DFT results

1. Mg2Ta2O7 (space group Fd-3m): LDA mean electron effective mass 0.45 m_e
2. RbZnAs (space group P63/mmc): vdW-DF-cx mean electron effective mass 0.04 m_e
3. K4Br2IClF4 (space group Amm2): HSE06 mean electron effective mass 1.13 m_e
4. Rb2CaPbO4 (space group P2/m): optB88-vdW mean electron effective mass 0.32 m_e